DFT results

formula	case	theory	remark	result
gaseous MnO(OH)2	name: dihydroxooxomanganese	r2SCAN-D4//ωB97X-D3(BJ)	not checked against measurements	ionization energy without geometry relaxation 9.58 eV; EA_ad 1.80 eV; VDE of the anion 2.70 eV
gaseous MoCl4(OEt)	name: tetrachloro(ethoxo)molybdenum	ωB97M-V//ωB97X-D3(BJ)	not checked against measurements; far from the other functionals	ionization energy without geometry relaxation 9.11 eV